1. Hf<sub>2</sub>(PO<sub>4</sub>)<sub>2</sub>(SO<sub>4</sub>) in Cc, monoclinic: r2SCAN meta-GGA electron density of states mass 8.8 m_e, effective density of conduction states at 300 K 6.5e+20 per cm³, distance to the next conduction band 0.00 eV, hole mass 6.3 m_e, hole density of states mass 8.7 m_e, effective density of valence states at 300 K 6.4e+20 per cm³
2. Ag2MgGeO4 in I-4: r²SCAN with spin–orbit coupling r2SCAN gap with the coupling 0.77 eV
3. V<sub>8</sub>Al in I4/mmm, tetragonal: r2SCAN meta-GGA shear modulus 54.0 GPa, Young's modulus 144 GPa, Poisson ratio 0.33, density 5.84 g/cm³, hydrostatic bulk modulus 140 GPa, universal anisotropy index 0.10
4. Hf<sub>2</sub>Ni<sub>3</sub>AgAl<sub>2</sub> in P3m1, trigonal: r2SCAN meta-GGA colour CIELAB (L*) 72, colour CIELAB (a*) -2, colour CIELAB (b*) -4, colour CIELAB (C*) 4
5. Cs<sub>2</sub>CdMnBr<sub>6</sub> in R-3m, rhombohedral: r²SCAN+U+rVV10 formation energy -1.56 eV per atom
6. Y<sub>2</sub>Rh<sub>3</sub>IrSi<sub>4</sub> in P-4m2, tetragonal: r2SCAN meta-GGA reflectance (450 nm) 44 %, reflectance (550 nm) 48 %, reflectance (633 nm) 48 %, reflectance (650 nm) 49 %
7. CaCo4Sn6 in I-42m: r2SCAN meta-GGA resistivity times mean free path along worst axis 41.7 ×10⁻¹⁶ Ω m²
8. UHg3Br6 in Pnnm: r²SCAN+rVV10 nearest neighbours (U–Br) 2.65 Å, nearest neighbours (Hg–Hg) 2.69 Å